Computed values

crystal	space group	theory	net spin moment (with spin-orbit coupling) [μB per formula unit]
Ti₆TaIn₃	P2₁/m	r2SCAN	2.29
Hf₄Fe₃Pd	Pmmm	r2SCAN	2.14
TlSr₂OsO₆	P1	r2SCAN	0.94
Fr₃YF₇	Cm	r2SCAN	0.99
Ba₆Si₂Sb	Immm	r2SCAN	0.66
Mn₃Fe₂W(PO₄)₆	P1	r2SCAN+U	13.00
CaLaAu	P-62m	r2SCAN	0.00
La₄IrGe	P2₁/m	r2SCAN	0.68
Sc₇Pt₂S₂	Imm2	r2SCAN	0.52
HfTa2Te6	C2/m	r2SCAN+rVV10	0.39
Y₆RhSn₂	P-62m	r2SCAN	2.65
La₆RuSb₂	P-62m	r2SCAN+rVV10	2.04
Sr₄Sn₂N	I4₁/amd	r2SCAN	0.43
Y3PtZn3	Imm2	r2SCAN	0.38
Sr₃BiO₆	P2₁/c	r2SCAN	1.00
Am₅V₂O₁₂	C2/m	r2SCAN+U	28.18
HfNi₁₂Zn₂Ga	P4/mmm	r2SCAN	3.80
Ti₅Ir₃	P6₃/mcm	r2SCAN	0.81
La₃AlSn₃	C2/m	r2SCAN	0.47
Sc9Hf2Zr	P4/mmm	r2SCAN	0.09
La₅Sn₃C	P6₃/mcm	r2SCAN	0.74
Co₃Ta₂Se₈	Pbam	r2SCAN	2.99
Ac6BiO12	R-3	r2SCAN	0.86
Sc₇Cu₂Te₂	Imm2	r2SCAN	1.42
ZrV₆Sn₄	R-3m	r2SCAN	0.36
La5PdBi2	Pnma	r2SCAN+rVV10	1.28
Ag₂GaSnSe₄	I-4	r2SCAN+rVV10	0.39
WCo5Pt6	Cmmm	r2SCAN	3.03
Ba₆Sb₂PS	P2₁/c	r2SCAN+rVV10	0.97
Fe₃Pa(BO₃)₄	P1	r2SCAN+U	3.01
Ta₃MoSeS₇	R3m	r2SCAN+rVV10	0.87
Cs₆Au₂I₂Cl	C2/m	r2SCAN+rVV10	0.99